First-principles data

When a free-standing (101) film of 8 cation layers cut from polar orthorhombic (Pca21) HfO2 (polar axis c, at -1.5% biaxial strain, bare) is calculated with r²SCAN+rVV10 (remark: the same calculation in HSE06 missed its lab check; it may have no barrier to the lower form; only metastable; the k-mesh can miss a band edge), the IE from the bulk valence band edge (P⁺ face) is 5.38 eV and the ionization energy from the bulk VBM at the negative polar surface is 8.25 eV.

When a free-standing (001) film of 6 cation layers cut from polar orthorhombic (Pca21) ZrO2 (polar axis c, 1×2 cell, with 2 × (OH⁻ added on the positive face and H⁺ added on the negative face), doped with 1 Hf for Zr per 53 Å² cell, dopants in the outermost cation layer at the polarization's negative face) is calculated with one-shot HSE06 on r²SCAN+rVV10 orbitals and geometries (remark: not checked against measurements; sensitive to the arrangement of H; the k-mesh can miss a band edge), the surface ionization energy at the positive end of the polarization is 7.55 eV, the VBM depth below the vacuum level of the negative polar face is 6.65 eV, the χ (P⁺ surface) is 2.22 eV, the EA of the negatively polarized surface is 1.31 eV and the theoretical bandgap energy (counting any surface states) is 5.34 eV.